Simulation summary

SevenNet-l3i5 (machine-learned potential) predicts that PtZn<sub>7</sub> in Fm-3m has an E<sub>form</sub> of -0.18 eV atom⁻¹.